DFT results

β-Ga2O3 (C2/m) with substitutional F_O at a concentration of 1.6×10²¹ cm⁻³ (2.78% of O sites) (neutral dopants periodically arranged on Cs sites adjoining 3 Ga (including 1 tetrahedral), undoped lattice constants from r2SCAN, SOC omitted) was studied in DFT (r2SCAN) (remark: not checked against measurements; another form is close in energy, and other methods may prefer it), where its folding-corrected band slope dE/dk at the Fermi surface relative to the undoped band's equals 1, its retained spectral weight (unfolded band, Fermi surface) equals 97 %, its proportion of the band's wavefunction weight on F sites at E = EF equals 1.2 % and its site-projected band weight at the Fermi surface (replaced atom, before doping) equals 1.5 %.